Simulation summary

With HISS, we obtain for a Si vacancy with added 2 H near the interface of SiO2 on the polar faces of 4H-SiC (in the 4H-SiC, 0.7 Å away from interface 1 with SiO2, Si face (0001)) (remark: one site in one model; a metastable level in HSE06; the passivant doesn't stay bonded at the defect; the defect moves or rebonds away from this site; includes a wider rearrangement of the stack; its depth differs with its charge; the same calculation in HSE06 missed its lab check) a thermodynamic charge-state transition energy (+4/+3) measured from the valence band top of 4H-SiC of 0.77 eV and a thermodynamic charge-state transition energy (+3/+2) measured from the valence band top of 4H-SiC of 1.42 eV.